Calculated properties

At the r2SCAN+U level, high-pressure LiCoPO4 shows a volume expansion on Li insertion, relative to the empty host of 7.9 %, an average voltage for full Li extraction of 4.32 V, a mean binding energy of lithium in the compound of 4.32 eV/atom, an energy above the convex hull of competing phases for the host emptied of all lithium of 7 meV/atom and an energy above hull after full Li removal of 7 meV/atom.
At the DFT-r2SCAN level, orthorhombic rubidium sodium lanthanum antimonide (Rb2NaLaSb2) (No. 72) shows a D_calc of 3.75 g/cc and a cohesive energy Ec of 2.78 eV/atom.
At the r2SCAN+U level, hexagonal chromium fluoride (CrF3) (No. 182) shows a D_calc of 4.11 g/cc and a formation energy ΔEcp relative to the most competing phases of 21 meV/atom. In experiments on CrF3 (rhombohedral, R-3c), the density is 3.8 g/cm³.
According to DFT-r2SCAN, monoclinic copper magnesium manganese oxide (CuMgMn3O8) (No. 12) has a formation enthalpy of -1.82 eV/atom.
At the DFT-r2SCAN level, KCoO2 (Pna21) shows a calculated smallest direct gap of 0.62 eV.
At the DFT-PBE level, tetragonal V2OSe2 (No. 139) shows a net magnetic moment μ of 0.00 μB per atom.
According to an optimally tuned hybrid (PBE-based), trigonal K2SiF6 (No. 164) has a calculated band gap indirectness (E_dir − Eg) from the optimally tuned hybrid of 0.01 eV, a tuned amount of Fock exchange in the short range of 47.3 % and a spread of the WF selected for tuning of 0.97 Å².
At the r2SCAN+U+rVV10 level, monoclinic LiCrPO4 (No. 11) shows an atomic volume of 10.3 Å3/atom.
According to DFT-r2SCAN, rhombohedral cesium barium iodide (Cs3BaI5) (No. 167) has an atomic volume of 56.6 Å3/atom.
At the DFT-r2SCAN level, Li7Co2O7 (P-31m) shows a calculated Eg of 0.00 eV.
According to r2SCAN+D4, AgPaSe3 (R-3) has a D_calc of 7.08 g/cc.
At the PBE0 level, monoclinic LiLu2O3(OH) (No. 6) shows a net magnetic moment μ of 0.00 μB per atom.